First-principles data

hydroxylated monoclinic HfO₂ (001) facet with 7.6 μ-OH groups per nm², Br atom (bonded to Hf of the surface; accepting 3 H bonds from O) of reacted HBr (split into Br (on Hf) and H (on O)), adsorbed at an areal density of 0.95/nm²; r2SCAN+rVV10 (remark: other products may be lower); r(Br_ads–Hf_surf): 2.81 angstrom; shortest HB length r_HB (H to acceptor, accepted from O–H): 2.43 angstrom; z − z(top heavy atom of the adsorbate-free surface): 1.4 angstrom
α-quartz SiO₂ [P3₂21], Mg_Si-P_Si complex, spin-polarized, total moment 1 μB at charge state -2 and 0 μB at charge state -3; HISS (remark: one charge is never the lowest (negative U); the pair isn't bound at some charges; an unsure charge correction; such values missed their lab check); vertical absorption energy for exciting an electron from the defect at charge -3 to the conduction band: 4.62 eV; vertical photoluminescence energy for hole capture at charge -3: 4.36 eV